DFT results

According to DFT-HSE06, a C vacancy near the interface of SiO2 on 4H-SiC(11-20) (0.8 Å into the 4H-SiC from interface 2, at a site bonded to 1 O + 3 Si) (remark: one site in one model; one charge is only metastable; this method missed its lab check) has a thermodynamic transition level ε(-1/-2) relative to the 4H-SiC valence band maximum of 3.69 eV, a -1/-2 charge-transition level with respect to the 4H-SiC CBM, positive below it of -0.55 eV, an ε(-1/-2) − E_VBM, a-SiO₂ of 5.79 eV and an E_C − E_t (-1/-2, a-SiO₂) of 1.68 eV.